Calculations on Te substituting for Se (site 1 of 2) in a sheet of In2SSe2 (1 in 8) with hybrid DFT (HSE06) yield an electron affinity (EA) of 4.34 eV.